First-principles data

Q: What does the study of a defect in HSE06 (with r2SCAN+rVV10's lattice and size correction) give for Sb_Te in XeTe2O2F10 in P21/c?
A: The defect's acceptor level by HSE06, above the valence-band top is 1.68 eV and the defect's deepest level by HSE06, from the nearer band edge is 1.68 eV.

Task: estimate the the study of a defect in HSE06 (with r2SCAN+rVV10's lattice and size correction) result for O_N in sodium hydrogen cyanamide in Pbcm.
Answer: defect's acceptor level by HSE06, above the valence-band top 2.28 eV, defect's deepest level by HSE06, from the nearer band edge 2.28 eV and dopant donor level below the conduction-band bottom, by HSE06 3.38 eV

Task: estimate the the study of a defect in HSE06 (with r2SCAN's lattice and size correction) result for Ga_Be in BeCdSe2 in Pna21.
Answer: defect's acceptor level by HSE06, above the valence-band top 2.66 eV, defect's deepest level by HSE06, from the nearer band edge 0.15 eV and Ga's donor level below the conduction-band bottom, by HSE06 0.15 eV

Task: estimate the the study of a defect in HSE06 (with r2SCAN+rVV10's lattice and size correction) result for Co_Sn in SnIn6Br8 in R-3.
Answer: defect's acceptor level by HSE06, above the valence-band top 1.74 eV

Task: estimate the the study of a defect in HSE06 (with r2SCAN's lattice and size correction) result for As_Se in ordered CuAlSe1.5S0.5 in C2.
Answer: defect's acceptor level by HSE06, above the valence-band top 0.83 eV and defect's deepest level by HSE06, from the nearer band edge 0.83 eV

Q: What does the study of a defect in HSE06 (with r2SCAN's lattice and size correction) give for Cu_Zn in ordered Mg0.5Zn0.5SiAs2 in I-4?
A: The defect's acceptor level by HSE06, above the valence-band top is 0.40 eV and the defect's deepest level by HSE06, from the nearer band edge is 0.40 eV.